Compound  Space group  System  Functional  Remark  γ (relative to bulk and molecular H₂) [J m⁻²]
SiGe  Iba2  (100) facet, 13.5 Å thick hydrogen-passivated film  SevenNet-l3i5 (machine-learned potential)  -  0.216
3C-SiC  F-43m  (110) surface, 9.2 Å film, hydrogen-capped  PET-OMat-S (machine-learned potential)  -  -0.202
diamond-cubic Ge  Fd-3m  (111) surface, 6.6 Å film, hydrogen-capped  PBE+D3(BJ)  doubtful: it includes the strain energy of another functional's geometry  0.421
SnSi₂Ge₃  I-4m2  (100) facet, 4.1 Å thick hydrogen-passivated film  r2SCAN meta-GGA  -  0.264
SnGe  P63mc  (10-10) surface, 7.5 Å film, hydrogen-capped  PET-OMat-S (machine-learned potential)  -  0.302
diamond cubic Si  Fd-3m  (001) surface, 8.2 Å film, hydrogen-capped  PET-OMAD-S (machine-learned potential)  -  0.414
diamond cubic tin  -  (111) facet, 3.8 Å thick hydrogen-passivated film  PET-OMat-S (machine-learned potential)  -  0.310